{"formula": "reaction Al(acac)(CH3)* → Al(CH3)* + acac* on Ru(0001)", "case": "acac: acetylacetonate", "xc": "harmonic transition-state theory on optB88-vdW//rev-vdW-DF2", "remark": "the same calculation in rev-vdW-DF2 missed its lab check on barriers", "log10 k_fwd (s⁻¹) at 200 °C": 0.7, "log10 k_fwd (s⁻¹) at 300 °C": 3.0, "log10 k_fwd (s⁻¹) at 400 °C": 4.6, "log10 of the reverse rate constant in s⁻¹ at 300 °C, per site at unit coverages": 10.5}